Task: estimate the DFT-HSE06 result for Ag$_2$AsPO$_6$ in C2/m, #12.
Answer: mean atomic volume 12.3 Å3/atom

Q: What does DFT-HSE06 give for CuNaSe in P6$_3$/mmc, #194?
A: The average electron effective mass is 0.14 mₑ.

Q: What does PET-OMAD-S (machine-learned potential) give for Al$_2$Ga$_3$N$_4$P in R3m, #160 (+1.2% [0001] uniaxial strain)?
A: The total energy per atom referenced to zero strain is 1.620 meV atom⁻¹ and the uniaxial stress σ (positive in tension) is 3.424 GPa.

Task: estimate the AM05 result for CsGeBiCl$_6$ in P312, #149 (remark: doubtful: it includes the strain energy of another functional's geometry).
Answer: E$_f$ -1.17 eV per atom

Task: estimate the DFT-r2SCAN result for Al$_2$In$_3$As$_5$ in R$\bar{3}$m, #166.
Answer: D(E) averaged from about 0.2 eV below to about 0.2 eV above E$_F$ 0.489 states/eV per atom

Q: What does DFT-HSE06 give for ZnLaMg$_4$ in Pmma, #51?
A: The D(E) averaged from about 0.4 eV below to about 0.4 eV above E$_F$ is 0.394 states/eV per atom.

Task: estimate the DFT-PBEsol result for KCsGe$_2$As$_2$ in P3m1, #156 (remark: doubtful: the gap is so narrow that the bands may be inverted).
Answer: average electron effective mass 0.32 mₑ

Q: What does EAM (force field) give for Cu$_2$Ag$_2$Co$_3$ in C2/m, #12?
A: The Hill shear modulus is 36.66 GPa, the E$_{VRH}$ is 100.5 GPa, the Voigt-Reuss-Hill Poisson ratio ν$_{VRH}$ is 0.371, the isotropic aggregate V$_P$ is 4.399 km/s, the v$_t$ (polycrystal) is 1.994 km/s and the θ$_D$^el is 282.0 K.

Q: What does DFT-r2SCAN give for UK$_2$O$_4$ in I4/mmm, #139 (+3% (100) biaxial strain, out-of-plane dimension fixed)?
A: The lowest optical-branch frequency at the BZ center (negative for an imaginary mode) is 86.95 1/cm, the average ε$_∞$ is 3.471 and the n$_{avg}$ (long-wavelength limit, mean over directions) is 1.863.

Q: What does DFT-r2SCAN give for ZnMgSe$_2$ in Pmn2$_1$, #31?
A: The mean atomic volume is 24.4 Å3/atom.

Task: estimate the optB88-vdW result for AlZnAgPd in F$\bar{4}$3m, #216.
Answer: mean atomic volume 15.5 Å3/atom

Q: What does DFT-PBEsol give for scheelite-type LuVO4 in I41/a (remark: doubtful: the differences between the cells may be largely numerical noise or rounding)?
A: The average electron effective mass is 2.07 mₑ.